- P at the [0001]-tilt Σ7 (21-30) symmetric grain boundary in hcp Ru, with 1.64 solute atoms per square nanometre: RPBE (remark: the same calculation in r2SCAN missed its lab check) minimum segregation energy over all sites, relative to the most stable bulk Ru site (negative if bound) -2.04 eV